DFT results

Formula; System; Functional; Remark; Result
amorphous multicomponent oxide with In, Ga and Zn cations in a mole ratio of 5:1:6; nearest metal to an H on metal at an O vacancy holding two H (charge 0); DFT-r2SCAN; "such values missed their lab check; a learned potential made the glass; some sites include a lasting rearrangement of the glass"; "average magnitude of C_Q(⁶⁷Zn) over 6 such Zn sites 18.2 MHz; minimum magnitude of the ⁶⁷Zn quadrupolar coupling constant C_Q over 6 sites where that atom is Zn 5.2 MHz; ⁶⁷Zn C_Q magnitude (max of 6 Zn sites) 33.1 MHz; ⁶⁷Zn C_Q magnitude std. dev. (1σ, 6 Zn sites) 9.5 MHz; magnitude of the ⁶⁷Zn quadrupole coupling constant C_Q (e²qQ/h), mean of 3 sites bonded to 3 O and 1 H 20.6 MHz; magnitude of the ⁶⁷Zn quadrupole coupling constant C_Q (e²qQ/h), mean of 3 sites bonded to 4 O and 1 H 15.7 MHz"
fluorinated β-phase Ga2O3(010) with 11.6 F per square nanometre; ligand transfer F* + Al(CH3)3 → CH3* + AlF(CH3)2, which hands CH3 to a top Ga atom (originally bonded to 3 F and 2 O), 1.37 nm² surface cell; RPBE//r2SCAN+rVV10; "r2SCAN+rVV10 missed its lab check on barriers; a bond has opened before the start, over an unknown barrier; a more strongly bound state lies off this path; the saddle may be that of another motion; the surface is metastable, as it has a lower form"; overall activation barrier including product desorption (maximum energy increase from any state to a subsequent one) 0.27 eV
entrance-channel complex of the gas-phase Ru(OH)F4 + H2O → Ru(OH)2F3 + HF protolysis; total spin 3/2; ωB97M-V//ωB97X-D3(BJ); not checked against measurements; 298 K enthalpy referenced to the isolated reactants -118.3 kJ/mol
bixbyite In2O3; Ru at the In position, S6 In site, charge state +2, 3 unpaired electrons, phonon scattering by free carriers neglected, 1e20 cm⁻³ defects, 300 K, relaxation-time approximation; PBEsol (partly with r2SCAN force constants) + T-matrix and Boltzmann transport; "the same calculation in r2SCAN missed its lab check on dopants that give free carriers; the defect's scattering is probably a little low; leaves out scattering by the defect's spin or reorientation; the change in the bonds probably reaches beyond the atoms calculated"; "frequency below which phonons contribute 50% of κL 1.4 THz; phonon MFP Λ at κ_cum/κL = 50% 130 nm"